Computed values

Compound & Case & Functional & Remark & Result \\
\hline
the reaction Mo(N(CH3)2)2* → Mo(N(CH3)2)* + N(CH3)2* on Si-terminated Mo5Si3(110) & - & harmonic transition-state theory on r²SCAN+rVV10//rev-vdW-DF2 & the same calculation in rev-vdW-DF2 missed its lab check on barriers & base-10 logarithm of the forward reaction rate constant in s⁻¹ at 200 °C 7.8; base-10 logarithm of the forward reaction rate constant in s⁻¹ at 300 °C 8.9; base-10 logarithm of the forward reaction rate constant in s⁻¹ at 400 °C 9.6; log10 of the reverse reaction rate per site in s⁻¹ at unit coverages and 300 °C 4.5 \\
the reaction Si2H6* → SiH3SiH2* + H* on Si-terminated Mo3Si(110) precovered with 17.0 O per nm² & 1.35 nm² cell & harmonic transition-state theory on rev-vdW-DF2 & this method missed its lab check on clean surfaces' barriers; the surface itself rearranges; the layer rearranges into a lower form than its reference; it may split as it lands; the layer has a lower arrangement that the search missed; the barrier may be too high, as the path starts above the reactants' lowest state; counts from the reactant's rearranged layer; the top may be too high, as its layer is in a higher form than the reactant's; the search may have missed a lower arrangement of the layer; may include a further rebuilding of the surface & base-10 logarithm of the forward reaction rate constant in s⁻¹ at 200 °C -32.2; base-10 logarithm of the forward reaction rate constant in s⁻¹ at 300 °C -24.4; base-10 logarithm of the forward reaction rate constant in s⁻¹ at 400 °C -18.9 \\